r²SCAN predicts that an O atom (bonded to 1 In, 1 Ga and 2 Zn; 3.28 Å from the defect) at an O vacancy (charge 0; the missing O was bonded to 2 In and 1 Ga; nearest metals In at 1.4 Å, In at 2.3 Å, Ga at 2.4 Å, In at 3.1 Å and Zn at 3.2 Å) in amorphous InGaZnO$_{4}$ quenched at 3 K/ps (remark: such values missed their lab check; a learned potential made the glass) has a C_Q (e²qQ/h) of ¹⁷O of -2.08 MHz and a quadrupolar asymmetry parameter η$_{Q}$ of 0.65.

rev-vdW-DF2 gives an ordered monolayer of the aminosilane C10H12F5NSi (O-H* + R-SiMe2(NMe2) → O-SiMe2R* + HNMe2, R = pentafluorophenyl) on silanol-terminated alpha-quartz SiO$_{2}$(0001) (9.7 OH nm⁻², all geminal) (remark: this kind of calculation missed its lab check; at one density or more, includes a rearrangement of the surface) a packing density with the lowest energy per molecule among 1.95, 2.44 and 3.25 of 1.95 molecules/nm².

ωB97M-V/C-PCM//B3LYP-D4 predicts that HF$_{2}$⁻-induced splitting of Ti(OH)F$_{2}$-OTi(OH)$_{3}$ (TiO$_{2}$ model cluster) at its Ti–O bond under aqueous conditions (1 M etchant, 3 more waters treated explicitly, bond from the metal to the incoming group forms first) (remark: this method missed its lab check; the metal has fewer neighbors than in many solids, so may react far more easily than its film; the metal may hold too few waters; ωB97M-V's barriers on metals are below measured ones; forms with a further bridge, which can be much lower, were left out) has a Gibbs free energy barrier at 25 °C (largest rise from the reactants or any preceding minimum) of 72.4 kJ/mol and a decadic logarithm of the Eyring–Polanyi rate per bond in s⁻¹ at 25 °C with etchant at 1 mol dm⁻³ of 0.1.

r²SCAN gives an In atom (bonded to 6 O at 2.10 to 2.32 Å) in amorphous In-Zn-O with In:Zn = 2:1 (quenched sample no. 7, free of defects) (remark: such values missed their lab check, which had only other elements; a learned potential made the glass; the sign means little, as η is near 1) an indium-115 quadrupolar coupling C_Q of -160 MHz and a quadrupolar asymmetry parameter η$_{Q}$ of 0.91.